Calculated properties

crystal	case	theory	remark	Bader partial charge q of the B reaction center in the transition state [e]	Bader partial charge q of the F reaction center in the transition state [e]
α-cristobalite SiO<sub>2</sub>(101) with a single-silanol surface concentration of 4.9 × 10¹⁴ cm⁻²	reaction O-H* + BF3 → O-BF2* + HF (first ligand exchange), simulation cell of area 1.63 nm²	r²SCAN+rVV10	charges from the smooth valence density	2.48	-0.83